DFT results

* monoclinic HfO2 (P21/c), nearest-neighbor H_i–Ti_Hf pair, global-minimum configuration found for each charge state: DFT (r2SCAN) (remark: the pair may not be bound; not checked against measurements) transition level ε(2-/0) measured from the VBM 3.57 eV, pressure coefficient of the (0/-2) transition level relative to the valence band maximum 18 meV/GPa, pressure dependence of the (0/-2) level depth below EC, d(EC − ET)/dP -13 meV/GPa
* Ru3Al2B2 (Cmmm), unit cell chosen so that c < a < b: DFT (r2SCAN) cell parameter a 3.023 angstrom, unit cell dimension b 17.646 angstrom, lattice parameter c 2.920 angstrom
* amorphous InGaZnO4 cooled from the melt at 270 K/ps, In atom (bonded to 5 O and 1 H; to 5 O without the defect; 1.94 Å from the defect) at interstitial H (charge -1; as H on metal; nearest metals Zn at 1.7 Å, In at 1.9 Å, Ga at 2.9 Å, In at 3.1 Å and Ga at 3.5 Å): LAK on r²SCAN geometries (remark: such values missed their lab check, which had only other elements; a learned potential made the glass; usually not the lowest form at this charge; includes a lasting rearrangement of the glass) indium-115 quadrupolar coupling C_Q 112 MHz
* CH3N(CH)CH3(ads) → CH3N(C)CH3(ads) + H(ads) on the Ru(0001) surface: r²SCAN+rVV10//rev-vdW-DF2 (remark: not checked against measurements) ΔEr (each adsorbed species calculated separately) -0.77 eV
* bare Cu(111), surface Cu atom (bonded to H and 9 Cu, and to Si of the adsorbate; 0.1 Å above the adsorbate-free surface's top heavy atom; one of 4 alike) beside intact adsorbed trisilylamine, coverage 1.14 per nm²: PBEsol ΔSCF on r²SCAN+rVV10 geometries (remark: its lab check passed, but had no case like this) Cu 2p3/2 core-electron binding energy (CEBE) from EF on a scale anchored to one measured line 933.32 eV, Cu 2p3/2 relative binding energy (substrate line set to zero) 0.51 eV
* Sn at the Σ11 (332)[1-10] symmetric tilt grain boundary in bcc Mo, substituting for Mo 1.9 Å from the boundary plane, one solute atom per 0.93 nm²: DFT (r2SCAN) (remark: this method missed its lab check) solute binding energy relative to a substitutional site in bulk Mo, negative if bound -0.18 eV
* diamond (C), Ni_C, spin magnetic moments of 0 and 1 μB in charge states +2 and +1, respectively: DD-r²SCAN offset ΔQ of the potential energy curve minima for charge states +2 and +1 1.02 amu^½ Å, maximum atomic displacement between charge states +2 and +1 0.11 angstrom
* an isolated pair of neutral S and Kr atoms, lowest electronic state found, relative to the separate atoms: scalar-relativistic ωB97M-V (remark: not checked against measurements) interaction energy at a separation of 3 Å 0.089 eV, interaction energy at a separation of 3.25 Å 0.011 eV
* alpha-quartz SiO2, nearest-neighbor C_Si–B_Si pair, defect charge 0, electron spin 1/2, point symmetry ~C1: PBEsol on HSE06 geometries spin population summed over all B atoms 0.00 electrons, spin population summed over all C atoms 0.00 electrons, spin population summed over all O atoms 1.00 electrons, spin population summed over all Si atoms 0.00 electrons
* [In(C2H8N2)(OH)(H2O)3]2+ (solvent: water), octahedral, singlet, ligand bound by 2 amine N; ligand, in any protonation state: ethylenediamine: B3LYP-D4/C-PCM with 12 explicit outer waters average In–N(amino) bond distance 2.279 angstrom, ⟨r(In–OOH)⟩ 2.101 angstrom, In–water bond distance (avg.) 2.251 angstrom, nHB donated to outer-shell waters 8, number of H-bonds accepted from outer-shell waters 3
* the gas-phase dissociative ionization e⁻ + InMe2(StBu) → InMe2⁺ + StBu + 2 e⁻: ωB97M-V//ωB97X-D3(BJ) (remark: not checked against measurements) thermochemical threshold Eth(0 K) 9.04 eV
* gas-phase dissociation AlH2(OtBu) → AlH2 + OtBu: CCSD(T)//ωB97X-D3(BJ) (remark: not checked against measurements) bond dissociation energy at 0 K 5.10 eV
* gas-phase reaction GeH3(nPr) → GeH4 + propene: ωB97M(2)//PBE0-D3(BJ) (remark: not checked against measurements) ΔH_298K for the reaction 101.4 kJ/mol
* H atom loss from gaseous CHCl2Br to form CCl2Br: r²SCAN-D4//ωB97X-D3(BJ) (remark: not checked against measurements) bond dissociation energy at 0 K 3.69 eV
* amorphous Ga2O3, O atom (neighbours Ga at 1.94 Å (which has 5 O), Ga at 2.01 Å (5 O), Ga at 2.04 Å (6 O), Ga at 2.04 Å (5 O)), defect-free, quenched sample 4: LAK ΔSCF on r²SCAN geometries (remark: not checked against measurements; a learned potential made the glass) O 1s XPS binding energy shift vs. the mean over O atoms in the defect-free film -0.20 eV
* wurtzite GaN (P63mc), Sb on N's site, charge +2, spin 1, about C1 symmetry, nucleus: Sb with 4 Ga at 2.44 to 2.55 Å, part of the defect and with the most spin: PBEsol on HSE06 geometries (remark: the ground state is unsure; the isotropic part lacks core polarization; in a test radical the isotropic part was over 25% off the all-electron value) isotropic ¹²¹Sb hyperfine coupling constant 27.7 MHz, b(¹²¹Sb) (hyperfine convention A∥ = a + 2b) -179 MHz
* amorphous indium gallium zinc oxide with an atomic ratio of In:Ga:Zn = 3:1:1, H atom (neighbours In at 1.91 Å (which has 5 O), Ga at 1.95 Å (4 O); nearest O at 1.99 and 2.27 Å) at interstitial H (charge 0; as H on metal; nearest metals In at 1.9 Å, Ga at 2.0 Å, Zn at 2.4 Å, In at 3.5 Å and Zn at 3.6 Å): LAK on r²SCAN geometries (remark: a learned potential made the glass; the structure isn't a minimum in HSE06; this form is never the stable one in HSE06) s-projected atomic spin population (PAW sphere) 0.167 electrons
* beta-Si3N4 (P63/m), interstitial O next to interstitial O, charge 0, on the N site with 3 Si at 1.73 to 1.74 Å, atom: O with 2 Si at 1.61 to 1.71 Å, part of the defect: HSE06 ΔSCF on r²SCAN geometries (remark: such values missed their lab check) O 1s core-level binding energy shift relative to substitutional O on the N site in charge state +1 -3.17 eV
* PdBr2 (C2/c): optB88-vdW//rev-vdW-DF2 (remark: not checked against measurements; counts from a falsely ferromagnetic state of an element; has imaginary modes) harmonic-phonon reaction enthalpy for formation from solid Pd and Br2 gas (298 K, 1 bar) -0.543 eV/atom
* H-terminated Si(100)-(2×1) (one H per dimer atom), surface Si atom (bonded to H and 2 Si, and to C of the adsorbate; 0.1 Å above the adsorbate-free surface's top heavy atom) beside reacted CF3COOH (inserted into a surface Si-Si bond), adsorbate coverage of 0.85 per nm²: PBEsol ΔSCF on r²SCAN+rVV10 geometries (remark: other products may be lower) Si 2p3/2 core-level binding energy (CLBE, from the surface's pre-adsorption vacuum level, aligned to one measured peak) 104.52 eV, Si 2p3/2 relative binding energy (substrate line set to zero) 0.53 eV
* hydroxylated α-Al2O3(0001) with 15.3 bridge-bonded OH per nm², after HF adsorption of 4.4 per nm², reaction HF(g) → HF(surface, split or whole), surface area of 1.37 nm² per cell: rev-vdW-DF2//r²SCAN+rVV10 (remark: not checked against measurements; a rebuilt layer, which a real surface needn't reach) mean energy change of the reaction on going from zero to this coverage -1.26 eV, average ΔE of reaction over the coverage range from 2.9 per nm² to the present coverage -1.24 eV
* bare Pt(111) slab, reaction Ru(tmm)(CO)3 → Ru(tmm)(CO)2* + CO* (Ru(tmm)(CO)3 = tricarbonyl(trimethylenemethane)ruthenium) at a full inhibitor layer of bis(dimethylamino)dimethylsilane (bound by SiMe2(NMe2)2 → SiC6H17N2* + ½ H2; 1.2 per nm²), less one molecule per cell,, 10 Pa gas pressure, 1.67 nm² cell: transition-state theory on rev-vdW-DF2//r²SCAN+rVV10 (remark: not checked against measurements; the product can fall back, so it assumes a further step that takes 1 s; with estimated vibrations) log10 of the net turnover frequency in s⁻¹ at 150 °C, neglecting competing reactions 2.4, log10 of the net turnover frequency in s⁻¹ at 250 °C, neglecting competing reactions 2.2, log10 of the net turnover frequency in s⁻¹ at 350 °C, neglecting competing reactions 2.1
* the reaction NbCp(CO)2* → Nb(CO)2* + (Cp)* on Si-terminated NbSi2(10-12): rev-vdW-DF2 (remark: a much lower path may exist; DFT didn't follow the whole path) TS Nb···C distance (bond cleavage) 2.68 angstrom, rigid-slab imaginary frequency at the first-order saddle point, given as a positive number 47 cm-1, net atomic Bader charges summed over the adsorbate in the transition state -0.20 e, zero-point energy correction to the forward activation energy -0.07 eV
* reaction Si(OH)3-SiH3 + F⁻ (Si-Si cleavage, aqueous, Si cluster model), 4 additional explicit water molecules, 1 M etchant, associative mechanism: LC-ωPBE-D3(BJ)/SMD//B3LYP-D4 (remark: this method missed its lab check) ΔG‡ at 25 °C (maximum rise in G from the reactants or any prior minimum) 65.0 kJ/mol, log10 of the pseudo-first-order Eyring rate constant per bond in s⁻¹ at 25 °C and 1 mol/L etchant 1.4
* the gas-phase dissociative ionization e⁻ + TiCl(OH) → TiCl + OH⁺ + 2 e⁻: PBE0-D3(BJ)//ωB97X-D3(BJ) (remark: not checked against measurements) thermochemical threshold Eth(0 K) 18.06 eV
* amorphous In-Ga-Zn oxide (In:Ga:Zn = 1:4:1), O atom (bonded to 1 In and 2 Ga; to 1 In and 3 Ga without the defect; 3.74 Å from the defect) at interstitial H (charge -1; as a hydroxyl; nearest metals Ga at 2.4 Å, Ga at 2.4 Å, Ga at 2.4 Å, Ga at 2.5 Å and Ga at 2.8 Å): HSE06 on r²SCAN geometries (remark: such values missed their lab check; a learned potential made the glass; it may ionize in a larger cell; metals trap two of the electrons, and in HSE06 such forms are almost never as stable as charge +1) ¹⁷O QCC (C_Q) 4.43 MHz
* the reaction CH3CH* → CH3C* + H* on Co/Si-terminated CoSi(100): harmonic transition-state theory on r²SCAN+rVV10//rev-vdW-DF2 (remark: the same calculation in rev-vdW-DF2 missed its lab check on barriers; the slab's lower magnetic state isn't used) log₁₀ of the forward rate constant kf (s⁻¹) at 200 °C 6.1, log₁₀ of the forward rate constant kf (s⁻¹) at 300 °C 7.4, log₁₀ of the forward rate constant kf (s⁻¹) at 400 °C 8.4, log10 of the backward rate constant in site⁻¹ s⁻¹ at 300 °C and unit coverages 8.9
* FSG dielectric (SiOF) with [F] = 7 at.% (Si36F8O68), one Ne atom, in a ring of 8 Si and 8 O atoms at the bottleneck of a single cell, with a closest contact of 2.37 Å (Ne–F), centered 1.78 Å from the nearest atom in the unperturbed amorphous structure: transition-state theory on r²SCAN+rVV10 (remark: not checked against measurements; the glass is a bond-switching model; the top is approximate, as no saddle converged; uncertain by an order of magnitude or more; a real film may be far more permeable) log₁₀[P/(mol m⁻¹ s⁻¹ Pa⁻¹)] (that cell, dilute gas, 25 °C) -19.6, log₁₀[P/(mol m⁻¹ s⁻¹ Pa⁻¹)] (that cell, dilute gas, 200 °C) -17.4, log₁₀[P/(mol m⁻¹ s⁻¹ Pa⁻¹)] (that cell, dilute gas, 400 °C) -16.3, log₁₀[P/(mol m⁻¹ s⁻¹ Pa⁻¹)] (that cell, dilute gas, 900 °C) -15.1
* Br-loss channel forming CClBr2⁻ in DEA to gaseous CClBr3: PBE0-D3(BJ)//ωB97X-D3(BJ) (remark: not checked against measurements) thermochemical threshold Eth(0 K) 0.10 eV
* Cu2O (Pn-3m), B on O's site: DFT (r2SCAN) unpaired electron count at charge +1 0.0, unpaired electron count at charge 0 1, unpaired electron count at charge -1 0.0, μ_B in the PAW sphere at defect charge state q = 0 0.02 Bohr magnetons
* gaseous WHBr5: PBE0-D3(BJ) d(W-H), centre to ligand 1.650 angstrom, shortest W-Br bond length (center to ligand) 2.389 angstrom, longest center-to-ligand W-Br distance 2.514 angstrom, central W atomic charge from intrinsic atomic orbitals 1.00 e, QTAIM charge on the central W 2.02 e
* dissociative ionization of gaseous Ge(SH)4 to Ge(SH)3⁺ + SH + 2e⁻ by electron impact: r²SCAN-D4//ωB97X-D3(BJ) (remark: not checked against measurements) thermochemical threshold Eth(0 K) 10.01 eV